First-principles data

GaAg₃Te₄ (I-42m, No. 121) | PBEsol (remark: without LO-TO splitting) | top zone-centre optical mode 196 cm-1
Al₄Fe₅Ge (P4/mmm, No. 123) | PBEsol (remark: without LO-TO splitting) | top zone-centre optical mode 356 cm-1
Cs2NaFeI6 (P-3m1) | PET-OMat-S (machine-learned potential) (remark: without LO-TO splitting) | top zone-centre optical mode 202 cm-1
AlTiS₃ (Pnma, No. 62) | SevenNet-0 (machine-learned potential) (remark: without LO-TO splitting) | top zone-centre optical mode 403 cm-1
hcp Cu (P63/mmc), +4.5% biaxial strain in the (0001) plane, other dimensions held | ADP (force field) (remark: without LO-TO splitting) | top zone-centre optical mode 229 cm-1
C2N2O6S2 (C2/c), at 1.5 GPa | r2SCAN+D3(BJ) (remark: without LO-TO splitting) | top zone-centre optical mode 1724 cm-1
Pb₄Si₇C (Pm, No. 6) | PET-OMAD-S (machine-learned potential) (remark: without LO-TO splitting) | top zone-centre optical mode 769 cm-1
PbWF6 (I4/m) | MACE-MPA-0 (machine-learned potential) (remark: doubtful; without LO-TO splitting) | top zone-centre optical mode 544 cm-1
Mn₃Si (Pm-3n, No. 223) | HISS (remark: doubtful; without LO-TO splitting) | top zone-centre optical mode 367 cm-1
Sn₄CuInNi₂ (P-3m1, No. 164) | HSE06 (remark: without LO-TO splitting) | top zone-centre optical mode 220 cm-1
Cu₃Ag₇ (C2/m, No. 12) | PBEsol (remark: without LO-TO splitting) | top zone-centre optical mode 224 cm-1
Ba6MgHg (I4/mmm) | PET-OMat-S (machine-learned potential) (remark: without LO-TO splitting) | top zone-centre optical mode 147 cm-1